Within DFT-r2SCAN, Sb2SiTi5 (space group Cmcm) (remark: the crystal is unstable) is found to have a negative of the reaction energy for H2 uptake of 1.27 eV per molecule.
Within r2SCAN+rVV10, OS3V2 (space group C2/m) is found to have a site magnetic moment (max.) of 1.07 Bohr magnetons, a volume magnetization μ_0M of 0.24 T, a magnitude of the spin polarization at the Fermi level of 71 % and an energy of the lowest non-ferromagnetic order relative to the ferromagnetic state of 6 meV per magnetic atom.
Within DFT-r2SCAN, K3Ni4O17Ta3 (space group P3m1) is found to have a density of 6.60 g/cm3, a decomposition energy ΔE_d (compound minus competing phases) of 89 meV/atom and a cohesive energy of 5.41 eV atom⁻¹.
CoO7Ta2 (space group P-1) was studied in HSE06+D3, where its computed E_g^dir equals 1.95 eV and its density equals 8.13 g/cm3.
Mg5CrAs4 (space group P-3m1) was studied in r2SCAN+rVV10, where its density equals 3.83 g/cm3, its decomposition energy ΔE_d (compound minus competing phases) equals 70 meV/atom, its cohesive energy equals 3.14 eV atom⁻¹ and its DOS at the Fermi level equals 0.12 per eV per atom.
Within DFT-r2SCAN, Hf3MoN6 (space group Ibca) is found to have a density of 9.73 g/cm3, a decomposition energy ΔE_d (compound minus competing phases) of 66 meV/atom and a cohesive energy of 6.72 eV atom⁻¹.
Fe3Sc2Si3 (space group Cmcm) was studied in DFT-r2SCAN, where its volume per atom equals 14.4 Å3/atom.
Within DFT-r2SCAN, BiF3OPb (space group P4/nmm) is found to have a G of 31 GPa and a modulus of elasticity in tension of 83 GPa.
AlMnNaO3 (space group R3m) was studied in r2SCAN+U, where its spin-spiral stabilization energy relative to the most stable collinear configuration equals 28.5 meV per magnetic atom, its spin rotation per unit length along the spiral propagation direction equals 406 ° per nm, its pitch length of the magnetic spiral equals 9 Å and its deviation from collinearity of the nearest mutually rotated spins in the spin spiral equals 60 deg.
Sc2Ge (space group Pnma) was studied in DFT-r2SCAN, where its density equals 4.31 g/cm3, its decomposition energy ΔE_d (compound minus competing phases) equals 57 meV/atom, its cohesive energy equals 4.74 eV atom⁻¹ and its DOS at the Fermi level equals 0.44 per eV per atom.
Within DFT-r2SCAN, the (10-10) Ag6KLaO12Sc3Ta surface (space group P312) (remark: may be polar) is found to have a surface energy of 0.87 J/m2.
Within r2SCAN+U, La11O36V12 (space group P1) is found to have a G of 84 GPa and a modulus of elasticity in tension of 218 GPa.
AuV (space group P4/nmm) was studied in DFT-r2SCAN, where its E_form equals -0.10 eV atom⁻¹.
C2Mo3 (space group R-3c) was studied in DFT-r2SCAN, where its volume per atom equals 11.7 Å3/atom.
ZrAsF (space group P2) was studied in r2SCAN+rVV10, where its density equals 6.03 g/cm3, its decomposition energy ΔE_d (compound minus competing phases) equals 93 meV/atom, its cohesive energy equals 5.62 eV atom⁻¹ and its DOS at the Fermi level equals 0.18 per eV per atom.
As2NiS4 (space group Pbam) was studied in r2SCAN+rVV10, where its volume per atom equals 21.8 Å3/atom.
the (112) dithorium triselenide surface (space group P-4m2) was studied in DFT-r2SCAN, where its vacuum work function equals 3.32 eV.
Within DFT-r2SCAN, Au2Cu3Ti (space group I4/mmm) is found to have a total magnetic moment per atom of 0.00 μB per atom.
Within DFT-r2SCAN, MgP2 (space group Cmc21) is found to have a volume per atom of 21.6 Å3/atom.
Within DFT-HSE06, AsIrP (space group P21/c) is found to have a computed E_g^dir of 1.77 eV and a bandgap calculated with spin–orbit coupling (SOC) of 1.31 eV.
Within a study of an altermagnet's splitting in HSE06 (with r2SCAN's k-mesh correction), F15Fe3Mn2 (space group C2/c) (remark: from a coarse k-mesh) is found to have a HSE06 mean altermagnetic band splitting of 0.054 eV.
Within r2SCAN+rVV10, In3S4Sb (space group I-42d) is found to have a volume per atom of 25.3 Å3/atom.
Within r2SCAN+rVV10, dimolybdenum pentasulfide (space group R-3m) is found to have an E_form of -0.56 eV atom⁻¹.
Within r2SCAN+rVV10, CrMnTe3Zn (space group R3m) is found to have a volume per atom of 25.2 Å3/atom.